First-principles data

- langasite-type BNGS, neutral oxygen vacancy, O-rich conditions: HSE06 hybrid DFT energy of formation 4.63 eV
- ZnNaP [No. 129], neutral zinc vacancy, Zn-rich conditions: r2SCAN meta-GGA energy of formation 1.44 eV
- Sc2V3O8 [C2/m], neutral Sc vacancy, Sc-rich: r2SCAN meta-GGA energy of formation 7.72 eV
- HgCdTeS [Pna21], neutral Cd vacancy, Cd-rich: r2SCAN+rVV10 energy of formation 2.71 eV